* monoclinic ZrO2, Nb-vacancy pair (Nb(Zr)–Vac(O)), defect charge -2, S = 1/2, O position (4 × Zr, d_avg = 2.21 Å), ~C1 point symmetry: HSE net unpaired spin on all niobium atoms combined 0.89 electrons, net unpaired spin on all oxygen atoms combined 0.18 electrons, net unpaired spin on all zirconium atoms combined -0.07 electrons